Na3Co3MnO8 in R-3m
functional: Boltzmann equation in r2SCAN+U
remark: without scattering by spins
r2SCAN+U anisotropy ratio (max/min) of the lattice thermal conductivity at 300 K: 3.63
smallest principal value of the r2SCAN+U lattice thermal conductivity tensor at 300 K: 5.64 W m⁻¹ K⁻¹
directionally averaged κ_L at 300 K (BTE, r2SCAN+U): 15.53 W m⁻¹ K⁻¹

Ba2MgCoCr2F14 in C2/c
functional: Boltzmann equation in r2SCAN+U
remark: without scattering by spins
r2SCAN+U anisotropy ratio (max/min) of the lattice thermal conductivity at 300 K: 1.48
smallest principal value of the r2SCAN+U lattice thermal conductivity tensor at 300 K: 0.79 W m⁻¹ K⁻¹
directionally averaged κ_L at 300 K (BTE, r2SCAN+U): 1.03 W m⁻¹ K⁻¹